| compound | case | functional | remark | result |
|---|---|---|---|---|
| (Li, P)-codoped w-AlN with Li on 8.33% and P on 8.33% of cation sites | zero stress, single Al40Li4P4N48 SQS, homogeneous polarization switching via the nonpolar h-BN-like phase | HSE06 on r²SCAN+rVV10 geometries | not checked against measurements | switching barrier 157.7 meV per formula unit |
| w-ZnS:Mg with Mg at 50% of cation sites | unstressed, one Zn24Mg24S48 SQS, +P to −P along the lowest unconstrained path located, 48 f.u. switched | DFT-r2SCAN | not checked against measurements | switching barrier 63.3 meV per formula unit |
| (Ca, Si)-codoped w-AlN with Ca on 16.7% and Si on 16.7% of cation sites | (0001) thin film, -2% epitaxial strain, one Al32Ca8Si8N48 SQS supercell, lowest unconstrained path found for ferroelectric switching of 48 f.u. | DFT-PBEsol | not checked against measurements | switching barrier 66.5 meV per formula unit |
| w-GaN:In with In at 16.7% of cation sites | (0001) thin film, -3% epitaxial strain, one Ga40In8N48 SQS supercell, lowest unconstrained path found for ferroelectric switching of 48 f.u. | DFT-PBEsol | not checked against measurements | switching barrier 126.4 meV per formula unit |
| wurtzite AlN with Ca on 16.7% of the cation sites and Hf on 16.7% of the cation sites | (0001) film at -3% biaxial strain, one quasi-random Al32Ca8Hf8N48 cell, uniform polarization reversal through the layered hexagonal structure | HSE06 on r²SCAN+rVV10 geometries | not checked against measurements; the saddle didn't fully converge | switching barrier 461.7 meV per formula unit |
| AlN in the wurtzite structure with 25% Mg and 25% Hf cation substitution in the form of all-dopant cation columns along the c direction | Al24Mg12Hf12N48 cell at zero stress, most favorable ferroelectric switching path found without constraints in 48 formula units | r²SCAN+rVV10 | not checked against measurements | switching barrier 43.6 meV per formula unit |
| polar orthorhombic ZrO2 doped with 6.25% Sc (cation-site basis) with both compensating (1.56%) and uncompensated (3.12%) vacancies on the O sites | σ = 0, Zr30Sc2O61 SQS (one configuration), homogeneous P reversal through Pbcm, O anions traversing the metal planes | DFT-PBEsol | not checked against measurements | switching barrier 127.6 meV per formula unit; energy of the reversed state relative to the start, with the dopants left in place 12.5 meV per formula unit; spontaneous polarization (half the charge switched along c) 65.8 μC/cm² |
| Ca-doped polar orthorhombic HfO2 (Pca2₁) with Ca on 6.25% of cation sites and charge-compensating vacancies on 3.12% of O sites | (001) layer under equibiaxial strain of 0%, one Hf30Ca2O62 special quasi-random cell, domain-wall-free switching through Pbcm with oxygen displaced across the cation layers | DFT-r2SCAN | not checked against measurements | switching barrier 165.9 meV per formula unit; energy of the reversed state relative to the start, with the dopants left in place 0.0 meV per formula unit; spontaneous polarization (half the charge switched along c) 65.6 μC/cm² |
| titanium-doped Hf0.5Zr0.5O2 in the polar Pca2_1 phase, Ti on 12.5% of cation sites | (001) layer under equibiaxial strain of -2%, one Hf14Zr14Ti4O64 special quasi-random cell, domain-wall-free switching through Pbcm with oxygen displaced across the cation layers | DFT-r2SCAN | not checked against measurements | switching barrier 112.1 meV per formula unit; energy of the reversed state relative to the start, with the dopants left in place 0.6 meV per formula unit; spontaneous polarization (half the charge switched along c) 67.0 μC/cm² |
| (Zn, Ti)-codoped w-AlN with Zn on 16.7% and Ti on 16.7% of cation sites | (0001) thin film, -2% epitaxial strain, one Al32Zn8Ti8N48 SQS supercell, lowest unconstrained path found for ferroelectric switching of 48 f.u. | DFT (LDA) | not checked against measurements | switching barrier 95.0 meV per formula unit |
| polar orthorhombic (Pca21) ZrO2 with Ti on 12.5% of the cation sites | (001) film at -2% biaxial strain, one quasi-random Zr28Ti4O64 cell, uniform polarization reversal with oxygen crossing the cation planes, through Pbcm | r²SCAN+rVV10 | not checked against measurements | switching barrier 85.2 meV per formula unit; energy of the reversed state relative to the start, with the dopants left in place 0.0 meV per formula unit; spontaneous polarization (half the charge switched along c) 64.7 μC/cm² |
| Zn-doped polar orthorhombic Hf0.5Zr0.5O2 (Pca2₁) with Zn on 3.12% of cation sites and charge-compensating vacancies on 1.56% of O sites | (001) thin film, -2% epitaxial strain, one Zr16Hf15ZnO63 SQS supercell, lowest unconstrained path found for ferroelectric switching of 32 f.u. | r²SCAN+rVV10 | not checked against measurements; the path passes a structure below both polar states | switching barrier 28.5 meV per formula unit |